Compound & Space group & Case & Theory & Result \\
\hline
Ga₃InZn₄Mg₂O₁₂ & Pm, no. 6 & - & MACE-MPA-0+D3(BJ) (machine-learned potential) & transverse elastic wave velocity in the polycrystal 2.763 km/s; Debye temperature from elastic wave velocities 407.7 K \\
Ni₂CoW & I-4m2, no. 119 & neutral Ni vacancy (site 1 of 2), 32-atom cell & r2SCAN-L & electronic density of states near the Fermi level (within about 0.4 eV) 0.775 states/eV per atom \\
ordered GeS₀.₂₅Se₀.₇₅ & Pm, no. 6 & substitutional Ga impurity at the Ge site (site 3 of 4), 6.25% Ga & r2SCAN+rVV10 & lattice parameter along the a axis 4.575 Å; unit cell dimension b 3.734 Å; lattice constant c 10.71 Å; mean distance between the dopant and its 3 nearest neighbours 2.468 Å; atomic volume change ΔΩ/Ω0 -0.854 % \\
Mo₂NbVO₁₀ & P4mm, no. 99 & neutral O vacancy (next to 1 Nb), 28-atom cell & r2SCAN & displacement d_max of the most displaced host atom 0.195 Å \\
CaSrBa₂Se₄ & P2/m, no. 10 & - & r2SCAN & computed largest spacing between adjacent energy levels near the Fermi level 2.349 eV; computed highest occupied to lowest unoccupied eigenvalue gap 2.349 eV \\
Co2Ni3Cu & P-3m1 & (0001) surface, 6.1 Å film & r2SCAN & specific surface energy 1.87 J/m² \\
Ga₂Mn₂Sc₂C & C2/m, no. 12 & - & r2SCAN & mean atomic volume 14.4 Å³ per atom \\
ordered HgS₀.₅Se₀.₅(110) & I-42d, no. 122 & 8.5 Å film & r2SCAN+rVV10 & specific surface energy 0.31 J/m² \\